DFT results

Q: What does rVV10 give for a 2D slab of ZnPS3 (space group P-1) (2-layer)?
A: The calculated minimum direct energy gap is 2.616 eV.